Computed values

Q: What does r2SCAN with HSE06 band edges give for Gd on Mg's site in MgGeN2 (space group I-42d) (in equilibrium with the phases into which the crystal would decompose)?
A: The defect formation energy E^f for a mid-gap Fermi level is 1.33 eV.